{"formula": "Ni3WB4", "sg": "Cm, monoclinic", "xc": "HSE06", "volume [Å³ per atom]": 8.7}
{"formula": "Pt2CoNiCu2Al4", "sg": "Cm, monoclinic", "xc": "r2SCAN+rVV10", "density of states within about 0.4 eV of the Fermi level [states/eV per atom]": 0.541, "energy of mixing from PtNiCuAl2 and PtCoCuAl2 in the P3m1 structure [meV/atom]": 0.515}
{"formula": "TiIrRhSn", "sg": "I-4m2, tetragonal", "xc": "LDA", "formation energy [eV per atom]": -0.68}
{"formula": "AlIn3", "sg": "P6_3/mmc, hexagonal", "xc": "r2SCAN", "density of states within about 0.4 eV of the Fermi level [states/eV per atom]": 0.445, "highest zone-centre vibration of the computed cell [cm⁻¹]": 143.4}
{"formula": "Cu6ZnAl", "sg": "P-6m2, hexagonal", "xc": "PBEsol", "density of states within about 0.2 eV of the Fermi level [states/eV per atom]": 0.318, "shear modulus (Hill average) [GPa]": 57.80, "Young's modulus (Hill average) [GPa]": 154.1, "elastic constant C11 [GPa]": 233.3, "elastic constant C12 [GPa]": 135.4, "elastic constant C13 [GPa]": 91.25}
{"formula": "chalcopyrite CuAlS2", "case": "under biaxial strain of -3% in the (110) plane", "xc": "r2SCAN", "calculated smallest direct gap [eV]": 1.980, "experiment": "unstrained CuAlS2 (chalcopyrite, I-42d): band gap 3.49 eV (300 K, direct, electroreflectance)"}
{"formula": "wurtzite BeS", "case": "under biaxial strain of -1.5% in the (11-20) plane", "xc": "PBEsol", "remark": "without LO-TO splitting", "highest zone-center phonon frequency [cm⁻¹]": 633}
{"formula": "Al5P3As2", "sg": "Imm2", "case": "at 1 GPa", "xc": "HSE06", "volume [Å³ per atom]": 21.1}
{"formula": "La2Pd2PBiO2", "sg": "P4mm", "xc": "r2SCAN+D3(BJ)-ATM", "volume [Å³ per atom]": 19.5}
{"formula": "Cs5HF4", "sg": "C2/m, monoclinic", "xc": "SevenNet-l3i5 (machine-learned potential)", "formation energy [eV per atom]": -2.16}
{"formula": "CuPt-ordered Ga2AsP", "sg": "R3m", "xc": "OFR2", "volume [Å³ per atom]": 21.2}
{"formula": "K2MnCl4Br2", "sg": "I4/mmm, tetragonal", "case": "+2.4% (001) biaxial strain, out-of-plane dimension fixed", "xc": "r2SCAN+rVV10", "largest spin moment on one atom [μB]": 3.134}